rev-vdW-DF2 predicts that BaAl2ZrO6 (P2_1/m, #11) (pressurized to 1.5 GPa) has an atomic volume of 14 Å3/atom. vdW-DF-cx gives Rb2Ni3S4 (Fmmm, #69) (uniaxial strain ε = -0.75% along [010]) an effective mass of electrons of 1.13 m_e.